Calculated properties

Crystal & Space group & Functional & Compression modulus [GPa] & expt. \\
\hline
Sn₃SbTe₂ & #71 & r2SCAN+rVV10 & 50 & - \\
GaHf3N2 & P63/mmc & r2SCAN & 197 & - \\
Ta₅Nb₃ & #123 & r2SCAN & 192 & - \\
ZnIn₅O₈ & #216 & r2SCAN & 150 & - \\
CdZnSe2 & P-4m2 & r2SCAN+rVV10 & 60 & - \\
Ca₂BeN₂ & #139 & r2SCAN & 93 & - \\
Nb₉O₂₁(AsO₄) & #5 & r2SCAN & 163 & - \\
MnFe3 & Pm-3n & r2SCAN & 136 & - \\
ScReSi & Pnma & r2SCAN & 182 & - \\
dicobalt nitride & #58 & r2SCAN & 197 & - \\
ideal β-cristobalite silica & - & r2SCAN & 158 & SiO2 (amorphous, vitreous silica): bulk modulus 37.4 GPa (298 K) \\
Ga₄GeO₇ & #31 & r2SCAN & 48 & - \\